Calculated properties

Calculations on LiAsSeS [Pm] with r²SCAN shifted to the HSE06 gap yield a calculated excess of the optical onset over the energy gap of 0.03 eV, a direct-transition absorption onset at α = 10 × 10⁴ cm⁻¹ of 0.88 eV, an α_direct at λ = 589 nm of 53 per μm and an ideal solar cell efficiency for a 0.5 μm thick absorber with direct absorption only of 15.6 %. With r2SCAN meta-GGA, we obtain for Cu₃V(PO₄)₄ [Pm, no. 6] an O 2p electron count per atom (filled states) of 5.0 and an occupied O 2p band centre relative to EF of -4.14 eV.